Computed values

| Compound | Symmetry | Case | Method | Result |
|---|---|---|---|---|
| TiTeSe₂S₂ | #2 | +3.6% biaxial strain in the (100) plane | r²SCAN+D3(BJ) | lowest zone-centre optic mode frequency (negative when imaginary) -64.66 cm^-1 |
| TiAgZnAl | #216 | - | SevenNet-l3i5 (machine-learned potential) | lowest zone-centre optic mode frequency (negative when imaginary) 111.3 cm^-1 |
| In₄AlPAs₄ | #44 | +1% uniaxial strain along [100] | HSEsol | calculated minimum direct band gap 0.985 eV; strain energy per atom 0.748 meV atom⁻¹; σ (uniaxial, tension positive) 0.915 GPa |
| TaPd₂Ni | #123 | -2.4% biaxial strain in the (001) plane | r2SCAN meta-GGA | strain along the (001) plane normal 2.587 % |